4H-silicon carbide, tantalum on the silicon site (TaSi), polytype 4H, quasicubic (k) site of the Si sublattice, defect charge 0, total spin 1/2, local symmetry ≈ C1 | PBEsol on HSE06 geometries (remark: not fully relaxed) | combined contribution of all carbon atoms to the net spin magnetisation: 0.24 electrons | combined contribution of all silicon atoms to the net spin magnetisation: 0.29 electrons | combined contribution of all tantalum atoms to the net spin magnetisation: 0.47 electrons